crystal, system, method, remark, "energy difference from the polar Pca2_1 film, E − E_film(Pca2_1) [meV per formula unit]"
polar orthorhombic (Pca21) ZrO2 with Sc on 6.25% of the cation sites and compensating vacancies on 1.56% of the O sites, "clamped to the polar phase's (111) plane at -1% biaxial strain, in its own lowest orientation, one quasi-random Zr30Sc2O63 cell", r2SCAN, not checked against measurements, -0.7